1. InGaZnO4 (space group P2/m), interstitial F, Ga and Zn ordered in rows, charge +2, spin 3/2, about Cs symmetry, nucleus: In with 6 O at 2.14 to 2.25 Å, 7.38 Å from the atom with the most spin, mean of 2 alike: DFT-HSE06 (remark: the isotropic part lacks core polarization) ¹¹⁵In isotropic hyperfine constant -4.24 MHz, ¹¹⁵In dipolar hyperfine coupling T (A∥ = A_iso + 2T) 0.07 MHz
2. bixbyite indium(III) oxide, (Zn(In) + N(O)) complex, charge +3, spin 1/2, on the In site with 6 O at a mean 2.19 Å, about C1 symmetry, nucleus: In with 5 O at 2.07 to 2.17 Å, 3.69 Å from the atom with the most spin: DD-PBE0 on HSE06 geometries (remark: the isotropic part lacks core polarization) ¹¹⁵In isotropic hyperfine constant -6.22 MHz, ¹¹⁵In dipolar hyperfine coupling T (A∥ = A_iso + 2T) 0.43 MHz
3. indium phosphide, Ga(P), charge -1, spin 1/2, about C1 symmetry, nucleus: In with 1 Ga at 2.52 Å and 3 P at 2.58 to 2.59 Å, 2.52 Å from the atom with the most spin: PBEsol on HSE06 geometries (remark: the isotropic part lacks core polarization) ¹¹⁵In isotropic hyperfine constant -96.5 MHz, ¹¹⁵In dipolar hyperfine coupling T (A∥ = A_iso + 2T) -0.61 MHz